r²SCAN run on zirconium disulphide (ZrS2), slab model of the (001) surface, about 13 Å thick, with Se for the outermost S finished: ionization energy = 5.69 eV
r²SCAN run on tetragonal Cd1 Mg2 O4 Zn1 (space group P-4m2, tetragonal), Ag substitutional on Zn, 1 in 8 finished: substitutional energy = 4.13 eV
HSE06 run on triclinic As7 Ga5 In3 Sb1 (space group P1, triclinic), Pb substitutional on Ga (site 2 of 5), 1 in 10 (remark: doubtful: it includes the strain energy of another functional's geometry) finished: substitutional energy = 1.67 eV
r2SCAN+SOC run on cubic Ni1 Ta3 (space group Pm-3n, cubic) finished: N(E) within ~0.4 eV of E_F = 0.977 states/eV per atom